Formula & Space group & Theory & Result \\
\hline
ReIr & P-6m2 & r2SCAN & volume 14.3 Å³/atom \\
La8P3Te3S & R-3m & r2SCAN+rVV10 & electrons per atom (filled shells, La 5d) 2.1; electrons per atom (filled shells, La 4f) 0.2; band centre from the Fermi level (filled shells, La 4f) -2.26 eV; electrons per atom (filled shells, P 3p) 3.7; band centre from the Fermi level (filled shells, P 3p) -2.66 eV; electrons per atom (filled shells, Te 5s) 1.6 \\
Rb2CrI2Cl2 & Cmce & r2SCAN+U+rVV10 shifted to the HSE06 gap & refractive index at 589 nm (along a) 1.90; refractive index at 589 nm (along b) 1.96; refractive index at 589 nm (along c) 1.96 \\
ordered TeIBr & P1 & HSE06 & computed band gap 1.75 eV \\